Computed values

According to r2SCAN+rVV10, C18H18ClNO (P-1, no. 2) has an electrons per atom (filled shells, N 2p) of 3.7, a band centre from the valence band top (filled shells, N 2p) of -5.98 eV, an electrons per atom (filled shells, Cl 3p) of 5.1 and a band centre from the valence band top (filled shells, Cl 3p) of -3.42 eV. According to r2SCAN+U, CsCeP4O12 (P21) has an electrons per atom (filled shells, Cs 5p) of 6.0, a band centre from the valence band top (filled shells, Cs 5p) of -8.50 eV, an electrons per atom (filled shells, Ce 5d) of 1.0, a band centre from the valence band top (filled shells, Ce 5d) of -6.30 eV, an electrons per atom (filled shells, Ce 4f) of 1.2 and a band centre from the valence band top (filled shells, Ce 4f) of -0.21 eV. According to DFT (r2SCAN), AlAgNi6 (P4/mmm, no. 123) has an electrons per atom (filled shells, Ni 3d) of 8.9, a band centre from the Fermi level (filled shells, Ni 3d) of -1.89 eV, an electrons per atom (filled shells, Ag 4d) of 9.8, a band centre from the Fermi level (filled shells, Ag 4d) of -5.41 eV, an electrons per atom (filled shells, Al 3p) of 2.5 and a band centre from the Fermi level (filled shells, Al 3p) of -4.29 eV. At the r2SCAN+rVV10 level, CdTl2SiS4 (I-42m, no. 121) shows an electrons per atom (filled shells, Tl 6s) of 1.8, a band centre from the valence band top (filled shells, Tl 6s) of -4.16 eV, an electrons per atom (filled shells, Tl 6p) of 1.0, an electrons per atom (filled shells, Cd 4d) of 10, a band centre from the valence band top (filled shells, Cd 4d) of -8.07 eV and an electrons per atom (filled shells, Si 3p) of 2.2. According to DFT (r2SCAN), In2Cu (Fm-3m, no. 225) has an electrons per atom (filled shells, Cu 3d) of 9.7, a band centre from the Fermi level (filled shells, Cu 3d) of -3.56 eV, an electrons per atom (filled shells, In 5s) of 1.2, a band centre from the Fermi level (filled shells, In 5s) of -5.64 eV, an electrons per atom (filled shells, In 5p) of 2.1 and a band centre from the Fermi level (filled shells, In 5p) of -3.41 eV. According to DFT (r2SCAN), Al2AgLa (Cmcm, no. 63) has an electrons per atom (filled shells, La 5d) of 2.2, a band centre from the Fermi level (filled shells, La 5d) of -1.72 eV, an electrons per atom (filled shells, La 4f) of 0.1, a band centre from the Fermi level (filled shells, La 4f) of -1.44 eV, an electrons per atom (filled shells, Ag 4d) of 9.7 and a band centre from the Fermi level (filled shells, Ag 4d) of -5.60 eV. According to r2SCAN+rVV10, Ge4Te3Se (P2/c) has an electrons per atom (filled shells, Ge 4s) of 1.9, a band centre from the valence band top (filled shells, Ge 4s) of -7.63 eV, an electrons per atom (filled shells, Ge 4p) of 2.1, an electrons per atom (filled shells, Te 5s) of 1.8, a band centre from the valence band top (filled shells, Te 5s) of -11.66 eV and an electrons per atom (filled shells, Te 5p) of 4.1. At the r2SCAN+rVV10 level, SnNaCsBr6 (P312, no. 149) shows an electrons per atom (filled shells, Cs 5p) of 6.0, a band centre from the valence band top (filled shells, Cs 5p) of -6.50 eV, an electrons per atom (filled shells, Sn 5s) of 1.2, a band centre from the valence band top (filled shells, Sn 5s) of -7.09 eV, an electrons per atom (filled shells, Sn 5p) of 1.9 and an electrons per atom (filled shells, Br 4p) of 5.5. According to DFT (r2SCAN), Ru2AgSrO8 (C2/m, no. 12) has an electrons per atom (filled shells, Ag 4d) of 9.6, a band centre from the Fermi level (filled shells, Ag 4d) of -2.86 eV, an electrons per atom (filled shells, Ru 4d) of 5.4, a band centre from the Fermi level (filled shells, Ru 4d) of -6.35 eV, an electrons per atom (filled shells, O 2p) of 4.8 and a band centre from the Fermi level (filled shells, O 2p) of -4.39 eV. At the r2SCAN+rVV10 level, BaAuP (Cmcm) shows an electrons per atom (filled shells, Ba 5p) of 6.0, a band centre from the Fermi level (filled shells, Ba 5p) of -13.87 eV, an electrons per atom (filled shells, Au 5d) of 9.7, a band centre from the Fermi level (filled shells, Au 5d) of -4.83 eV, an electrons per atom (filled shells, P 3p) of 4.5 and a band centre from the Fermi level (filled shells, P 3p) of -2.63 eV. At the r2SCAN+rVV10 level, CsRbGeOSeS (C2/m) shows an electrons per atom (filled shells, Cs 5p) of 6.0, a band centre from the valence band top (filled shells, Cs 5p) of -7.32 eV, an electrons per atom (filled shells, Rb 4p) of 6.0, a band centre from the valence band top (filled shells, Rb 4p) of -10.08 eV, an electrons per atom (filled shells, Ge 4s) of 0.9 and a band centre from the valence band top (filled shells, Ge 4s) of -8.44 eV. At the r2SCAN+rVV10 level, Pt3Cs2S4 (Fmmm, no. 69) shows an electrons per atom (filled shells, Cs 5p) of 6.0, a band centre from the valence band top (filled shells, Cs 5p) of -8.77 eV, an electrons per atom (filled shells, Pt 5d) of 8.7, a band centre from the valence band top (filled shells, Pt 5d) of -2.69 eV, an electrons per atom (filled shells, S 3p) of 4.6 and a band centre from the valence band top (filled shells, S 3p) of -3.69 eV. At the DFT (r2SCAN) level, TaCo3Ga2 (P-3m1) shows an electrons per atom (filled shells, Ga 4p) of 2.5 and a band centre from the Fermi level (filled shells, Ga 4p) of -4.04 eV. At the DFT (r2SCAN) level, AlAu4Sr2Ge3 (P-4m2, no. 115) shows an electrons per atom (filled shells, Au 5d) of 9.6, a band centre from the Fermi level (filled shells, Au 5d) of -5.21 eV, an electrons per atom (filled shells, Al 3p) of 2.4, a band centre from the Fermi level (filled shells, Al 3p) of -3.31 eV, an electrons per atom (filled shells, Ge 4s) of 1.6 and a band centre from the Fermi level (filled shells, Ge 4s) of -8.64 eV. According to DFT (r2SCAN), Sc5Al2Bi (I4/mcm) has an electrons per atom (filled shells, Sc 3d) of 1.8, a band centre from the Fermi level (filled shells, Sc 3d) of -1.46 eV, an electrons per atom (filled shells, Al 3p) of 2.7, a band centre from the Fermi level (filled shells, Al 3p) of -1.97 eV, an electrons per atom (filled shells, Bi 6s) of 1.6 and a band centre from the Fermi level (filled shells, Bi 6s) of -11.79 eV. According to r2SCAN+rVV10, RbTlThBr6 (P-31c) has an electrons per atom (filled shells, Th 5f) of 0.6, a band centre from the valence band top (filled shells, Th 5f) of -1.13 eV, an electrons per atom (filled shells, Br 4p) of 5.4 and a band centre from the valence band top (filled shells, Br 4p) of -1.44 eV. According to DFT (r2SCAN), ZnRu3Zr4 (Pmmm, no. 47) has an electrons per atom (filled shells, Zr 4d) of 3.0, a band centre from the Fermi level (filled shells, Zr 4d) of -2.63 eV, an electrons per atom (filled shells, Ru 4d) of 7.4, a band centre from the Fermi level (filled shells, Ru 4d) of -2.75 eV, an electrons per atom (filled shells, Zn 3d) of 9.9 and a band centre from the Fermi level (filled shells, Zn 3d) of -7.55 eV. At the r2SCAN+rVV10 level, C23H30O9 (P1, no. 1) shows an electrons per atom (filled shells, C 2p) of 2.7, a band centre from the valence band top (filled shells, C 2p) of -4.76 eV, an electrons per atom (filled shells, H 1s) of 0.7, a band centre from the valence band top (filled shells, H 1s) of -4.78 eV, an electrons per atom (filled shells, O 2p) of 4.5 and a band centre from the valence band top (filled shells, O 2p) of -3.72 eV. According to DFT (r2SCAN), AuSc3C (P-6, no. 174) has an electrons per atom (filled shells, Sc 3d) of 1.9, a band centre from the Fermi level (filled shells, Sc 3d) of -1.92 eV, an electrons per atom (filled shells, Au 5d) of 9.5, a band centre from the Fermi level (filled shells, Au 5d) of -5.15 eV, an electrons per atom (filled shells, C 2p) of 3.4 and a band centre from the Fermi level (filled shells, C 2p) of -3.57 eV. According to DFT (r2SCAN), CuPdBaSb2 (P4/nmm, no. 129) has an electrons per atom (filled shells, Sb 5s) of 1.7, a band centre from the Fermi level (filled shells, Sb 5s) of -9.39 eV, an electrons per atom (filled shells, Sb 5p) of 3.9 and a band centre from the Fermi level (filled shells, Sb 5p) of -2.92 eV. According to DFT (r2SCAN), AlGa2Ag (P3m1, no. 156) has an electrons per atom (filled shells, Al 3p) of 1.9 and a band centre from the Fermi level (filled shells, Al 3p) of -4.78 eV. At the DFT (r2SCAN) level, MoLu2Ba3O9 (P-3m1, no. 164) shows an electrons per atom (filled shells, Mo 4d) of 3.4, a band centre from the valence band top (filled shells, Mo 4d) of -4.73 eV, an electrons per atom (filled shells, O 2p) of 5.0 and a band centre from the valence band top (filled shells, O 2p) of -2.23 eV. At the DFT (r2SCAN) level, Ca3In2Ga (P-3m1) shows an electrons per atom (filled shells, Ga 4p) of 2.7 and a band centre from the Fermi level (filled shells, Ga 4p) of -1.41 eV. At the r2SCAN+rVV10 level, C9H10N2OS (P21, no. 4) shows an electrons per atom (filled shells, C 2p) of 2.9, a band centre from the valence band top (filled shells, C 2p) of -5.55 eV, an electrons per atom (filled shells, H 1s) of 0.6, a band centre from the valence band top (filled shells, H 1s) of -6.39 eV, an electrons per atom (filled shells, O 2p) of 4.8 and a band centre from the valence band top (filled shells, O 2p) of -4.13 eV.